Computed values

BiAuO$_{2}$ (R$\bar{3}$m); DFT (r2SCAN); net magnetic moment μ: 0.0 μB/atom
Cu$_{18}$Sc$_{17}$SbO$_{36}$ (P$\bar{3}$m1); r²SCANh; net magnetic moment μ: 0.0 μB/atom
FeNi$_{5}$ (C2/m); DFT (r2SCAN); net magnetic moment μ: 1.1 μB/atom
La$_{2}$I$_{2}$Br (R$\bar{3}$m); r²SCAN+rVV10; net magnetic moment μ: 0.0 μB/atom